With r2SCAN+Gutzwiller, we obtain for TiNb2 (P-3m1) a mass enhancement in the Gutzwiller approximation of 1.05, a Sommerfeld coefficient γ per formula unit in the Gutzwiller approximation of 9.7 mJ/(mol K²) and an RMS local magnetic moment along one axis on the most magnetic site (Gutzwiller approximation) of 1.70 μB.
With r2SCAN+Gutzwiller, we obtain for tetragonal Co-Pt compound Co₃Pt (I4/mmm, no. 139) a mass enhancement in the Gutzwiller approximation of 1.27 and an RMS local magnetic moment along one axis on the most magnetic site (Gutzwiller approximation) of 1.44 μB.